First-principles data

Crystal, Space group, Functional, Remark, Result
Mn4O(PO4)2, P21/c, r²SCAN+U, -, largest site-resolved magnetic moment 4.21 μ_B; saturation magnetization 0.00 T; ferromagnetic stabilization energy relative to the lowest competing magnetic order -32 meV per magnetic atom
RbMnVO4, P63, r²SCAN+rVV10, -, largest site-resolved magnetic moment 3.83 μ_B; saturation magnetization 0.00 T; ferromagnetic stabilization energy relative to the lowest competing magnetic order -22 meV per magnetic atom
HfMn2, P6_3/mmc, DFT-r2SCAN, -, largest site-resolved magnetic moment 3.20 μ_B; saturation magnetization 0.00 T; magnitude of the spin polarisation of the Fermi-level density of states 0.00 %; ferromagnetic stabilization energy relative to the lowest competing magnetic order -231 meV per magnetic atom
NaCr2S4, P2/m, DFT-r2SCAN, -, largest site-resolved magnetic moment 2.65 μ_B; saturation magnetization 0.42 T; magnitude of the spin polarisation of the Fermi-level density of states 86 %; ferromagnetic stabilization energy relative to the lowest competing magnetic order 5 meV per magnetic atom
Mn2RhC, P6_3/mmc, DFT-r2SCAN, -, largest site-resolved magnetic moment 2.69 μ_B; saturation magnetization 0.00 T; magnitude of the spin polarisation of the Fermi-level density of states 0.00 %; ferromagnetic stabilization energy relative to the lowest competing magnetic order -48 meV per magnetic atom
CrTi2O5, C2/c, DFT-HSE06, -, largest site-resolved magnetic moment 2.44 μ_B; saturation magnetization 0.28 T; ferromagnetic stabilization energy relative to the lowest competing magnetic order -12 meV per magnetic atom
Ni(NH3)2C2O4, C2/c, r²SCAN+rVV10, -, largest site-resolved magnetic moment 1.65 μ_B; saturation magnetization 0.00 T; ferromagnetic stabilization energy relative to the lowest competing magnetic order -15 meV per magnetic atom
Cr2B3, Cmcm, DFT-r2SCAN, -, largest site-resolved magnetic moment 1.70 μ_B; saturation magnetization 0.00 T; magnitude of the spin polarisation of the Fermi-level density of states 0.00 %
Ba2Ag2VF12, P-1, r²SCAN+U, -, largest site-resolved magnetic moment 0.73 μ_B; saturation magnetization 0.00 T; ferromagnetic stabilization energy relative to the lowest competing magnetic order -28 meV per magnetic atom
SnVO2, R-3m, DFT-r2SCAN, the magnetic order is undecided, largest site-resolved magnetic moment 1.50 μ_B; saturation magnetization 0.00 T; magnitude of the spin polarisation of the Fermi-level density of states 0.00 %; ferromagnetic stabilization energy relative to the lowest competing magnetic order -2 meV per magnetic atom
FePd5, Cmmm, DFT-r2SCAN, -, largest site-resolved magnetic moment 3.59 μ_B; saturation magnetization 0.70 T; magnitude of the spin polarisation of the Fermi-level density of states 66 %; ferromagnetic stabilization energy relative to the lowest competing magnetic order 72.1 meV per magnetic atom
TlV2Te4, C2/m, r²SCAN+rVV10, the magnetic order is undecided, largest site-resolved magnetic moment 1.96 μ_B; saturation magnetization 0.00 T; magnitude of the spin polarisation of the Fermi-level density of states 0.00 %; ferromagnetic stabilization energy relative to the lowest competing magnetic order -5 meV per magnetic atom